Calculated properties

Formula  Symmetry  Functional  B_0 [GPa]
tetragonal V₃Mg₄NaO₁₂  I4̄2d, tetragonal  r²SCAN  118